Simulation summary

## lutetium-doped wurtzite AlN (8.33% of cation sites), (0001) film, biaxial strain ε = -1%, one Al44Lu4N48 quasirandom cell, no domain walls
DFT (r2SCAN) results
remark: not checked against measurements
stiffness coefficient C11: 382 GPa
stiffness coefficient C12: 152 GPa
stiffness coefficient C13: 117 GPa
stiffness coefficient C33: 355 GPa
stiffness coefficient C44: 108 GPa

## wurtzite Al0.75Sc0.25N with Ca on 4.17% of the cation sites and Si on 4.17% of the cation sites, stress-free, one quasi-random Al32Sc12Si2Ca2N48 cell, single domain
DFT (PBEsol) results
remark: not checked against measurements
stiffness coefficient C11: 293 GPa
stiffness coefficient C12: 144 GPa
stiffness coefficient C13: 124 GPa
stiffness coefficient C33: 221 GPa
stiffness coefficient C44: 92 GPa

## polar orthorhombic (Pca21) HfO2 with Nb on 3.12% of the cation sites and N on 1.56% of the anion sites, stress-free, one quasi-random Hf31NbO63N cell, single domain, axis 1 the long one and 3 along the polarization as counted from fluorite
DFT (LDA) results
remark: not checked against measurements
stiffness coefficient C11: 430 GPa
stiffness coefficient C22: 419 GPa
stiffness coefficient C33: 407 GPa
stiffness coefficient C23: 142 GPa
stiffness coefficient C13: 135 GPa
stiffness coefficient C12: 171 GPa

## wurtzite AlN co-doped with Be (25% of cation sites) and Ti (25% of cation sites), zero stress, single Al24Be12Ti12N48 SQS, monodomain state
DFT (PBEsol) results
remark: not checked against measurements; linear only in small strains
stiffness coefficient C11: 308 GPa
stiffness coefficient C12: 145 GPa
stiffness coefficient C13: 128 GPa
stiffness coefficient C33: 186 GPa
stiffness coefficient C44: 107 GPa

## polar orthorhombic (Pca21) Hf0.5Zr0.5O2 with Ni on 6.25% of the cation sites and compensating vacancies on 3.12% of the O sites, stress-free, one quasi-random Hf15Zr15Ni2O62 cell, single domain, axis 1 the long one and 3 along the polarization as counted from fluorite
DFT (LDA) results
remark: not checked against measurements; the gap is narrow, which makes responses unsure
stiffness coefficient C11: 368 GPa
stiffness coefficient C22: 379 GPa
stiffness coefficient C33: 387 GPa
stiffness coefficient C23: 140 GPa
stiffness coefficient C13: 129 GPa
stiffness coefficient C12: 157 GPa

## scandium-doped wurtzite GaN (50% of cation sites), (0001) film, biaxial strain ε = +2%, one Ga24Sc24N48 quasirandom cell, no domain walls
r2SCAN+rVV10 results
remark: not checked against measurements
stiffness coefficient C11: 258 GPa
stiffness coefficient C12: 148 GPa
stiffness coefficient C13: 126 GPa
stiffness coefficient C33: 125 GPa
stiffness coefficient C44: 98 GPa

## polar orthorhombic (Pca21) HfO2 with N on 3.12% of the anion sites and F on 3.12% of the anion sites, stress-free, Hf32O60N2F2 cell, single domain, axis 1 the long one and 3 along the polarization as counted from fluorite
DFT (r2SCAN) results
remark: not checked against measurements
stiffness coefficient C11: 390 GPa
stiffness coefficient C22: 415 GPa
stiffness coefficient C33: 417 GPa
stiffness coefficient C23: 137 GPa
stiffness coefficient C13: 112 GPa
stiffness coefficient C12: 147 GPa

## scandium-doped ZrO2 in the polar Pca2_1 phase, Sc on 6.25% of cation sites with compensating V_O on 1.56% of O sites, (111) thin film under +1% epitaxial strain, equal biaxial, one Zr30Sc2O63 SQS supercell, single-domain, Cartesian 1 along the longest lattice vector of the polar cell, 3 along +P with fluorite as the zero of polarization
r2SCAN+rVV10 results
remark: not checked against measurements
stiffness coefficient C11: 334 GPa
stiffness coefficient C22: 373 GPa
stiffness coefficient C33: 377 GPa
stiffness coefficient C23: 122 GPa
stiffness coefficient C13: 98 GPa
stiffness coefficient C12: 129 GPa

## wurtzite AlN co-doped with Mg (25% of cation sites) and V (12.5% of cation sites), zero stress, single Al30Mg12V6N48 SQS, monodomain state
r2SCAN+rVV10 results
remark: not checked against measurements; the gap is narrow, which makes responses unsure
stiffness coefficient C11: 317 GPa
stiffness coefficient C12: 129 GPa
stiffness coefficient C13: 112 GPa
stiffness coefficient C33: 250 GPa
stiffness coefficient C44: 94 GPa

## wurtzite AlN with Ca on 4.17% of the cation sites and Ta on 2.08% of the cation sites, stress-free, one quasi-random Al45Ca2TaN48 cell, single domain
DFT (PBEsol) results
remark: not checked against measurements
stiffness coefficient C11: 346 GPa
stiffness coefficient C12: 134 GPa
stiffness coefficient C13: 112 GPa
stiffness coefficient C33: 311 GPa
stiffness coefficient C44: 102 GPa

## gadolinium-doped wurtzite GaN (16.7% of cation sites), (0001) film, biaxial strain ε = +2%, one Ga40Gd8N48 quasirandom cell, no domain walls
DFT (PBEsol) results
remark: not checked against measurements
stiffness coefficient C11: 248 GPa
stiffness coefficient C12: 105 GPa
stiffness coefficient C13: 98 GPa
stiffness coefficient C33: 246 GPa
stiffness coefficient C44: 76 GPa

## Ga,F-codoped polar orthorhombic Hf0.5Zr0.5O2 (Pca2₁) with Ga on 6.25% of cation sites and F on 3.12% of anion sites, fully relaxed (zero stress), one Hf15Zr15Ga2O62F2 SQS realization, single ferroelectric domain, Voigt axes 1 ∥ long lattice vector and 3 ∥ P counted from fluorite
DFT (PBEsol) results
remark: not checked against measurements
stiffness coefficient C11: 330 GPa
stiffness coefficient C22: 369 GPa
stiffness coefficient C33: 375 GPa
stiffness coefficient C23: 126 GPa
stiffness coefficient C13: 101 GPa
stiffness coefficient C12: 125 GPa